Computed values

r²SCAN+rVV10 gives trigonal Ba2H3Cl (#164) a magnetic moment per atom of 0.00 Bohr magnetons per atom.

HSE06 predicts that SrCd4O5 (I4/m) has a calculated minimum direct band gap of 2.28 eV, a crystallographic density D_x of 7.45 g/cm³ and an energy relative to competing phases of 4 meV atom⁻¹.

HSE06 gives TiSb2S5 (C2/m) a calculated E_g of 0.00 eV.

PBE predicts that orthorhombic BeFeF4 (#63) has a magnetic moment per atom of 0.00 Bohr magnetons per atom.

r2SCAN predicts that monoclinic La2BeO4 (#11) has a volume per atom of 13.7 Å³ per atom.

r²SCAN+rVV10 predicts that K3Si5B11 (Cm) has a magnetic moment per atom of 0.00 Bohr magnetons per atom.

DD-r²SCANH with spin-orbit coupling gives cubic NaTl2RhF6 (#225) a DD-r²SCANH E_g(min. direct) − E_g(fundamental) of 0.00 eV.

r2SCAN gives orthorhombic Rb3Al2(PO4)3 (#36) a formation energy per atom of -2.72 eV atom⁻¹.